Calculated properties

[rev-vdW-DF2] surface reaction Pt(CH2)(CH3)(CO)2(a) → Pt(CH3)(CO)2(a) + CH2(a) over Si-terminated PtSi(011) (axes b < a < c): Pt-C distance in the transition state (breaking bond) = 3.37 Å, magnitude of the transition state's imaginary frequency (rigid slab) = 106 cm-1, net Bader charge on the adsorbate in the transition state = -0.96 e, zero-point correction to the forward barrier = -0.05 eV